C16H15N5O (P-1) | r²SCAN+rVV10 | mean Bader basin volume (C) 9.9 Å³ | mean Bader basin volume (H) 6.4 Å³ | mean Bader basin volume (O) 18.2 Å³ | mean Bader basin volume (N) 11.6 Å³
Ca3AuSi2 (P21/c) | r²SCAN | mean Bader basin volume (Ca) 15.6 Å³ | mean Bader basin volume (Au) 38.8 Å³ | mean Bader basin volume (Si) 32.8 Å³
BaRhAl (Pnma) | r²SCAN | mean Bader basin volume (Ba) 28.2 Å³ | mean Bader basin volume (Rh) 35.3 Å³ | mean Bader basin volume (Al) 13.9 Å³
CaSn2Ge (P4/mmm) | r²SCAN | mean Bader basin volume (Ca) 13.9 Å³ | mean Bader basin volume (Sn) 28.7 Å³ | mean Bader basin volume (Ge) 26.6 Å³